First-principles data

Crystal, Case, Method, Remark, Mean O-Cu ICOHP (added O bonded to 3 Cu) [eV], Mean O-Cu bond order ICOBI (added O bonded to 3 Cu)
"Cu(110) slab, initially bare, with O surface coverage of 1.4 atoms per square nanometre", 0.72 nm² surface cell, r2SCAN+rVV10, from a provisional projection, -2.33, 0.29